Simulation summary

Calculations on orthorhombic V2O3F (No. 29) with r²SCAN+U+rVV10 yield a magnetic moment per atom of 0.5 Bohr magnetons per atom.
Calculations on tetragonal NiCoSe2 (nickel cobalt selenide) (No. 115) with r2SCAN meta-GGA yield a magnetic moment per atom of 0.3 Bohr magnetons per atom.
With r²SCAN+rVV10, we obtain for tetragonal PbSbO2I (No. 107) a volume per atom of 21 Å^3/atom.
With DFT (PBE), we obtain for tetragonal PdPb5Bi4 intermetallic (No. 87) a density of 10.41 g/cm3, an energy above the convex hull of competing phases of 28 meV/atom, a cohesive energy per atom of 2.90 eV/atom and an electronic DOS g(EF) of 0.65 per eV per atom.